Simulation summary

crystal & functional & remark & log10 of the forward rate constant in s⁻¹ (200 °C) & log10 of the forward rate constant in s⁻¹ (300 °C) & log10 of the forward rate constant in s⁻¹ (400 °C) & log10 of the backward rate constant in s⁻¹ (300 °C, per site at unit coverages) \\
\hline
dissociation step *CHOH → *CH + *OH on the (100) facet of Ir & harmonic transition-state theory on optB88-vdW//rev-vdW-DF2 & the same calculation in rev-vdW-DF2 missed its lab check on barriers & 8.2 & 8.9 & 9.5 & 1.9 \\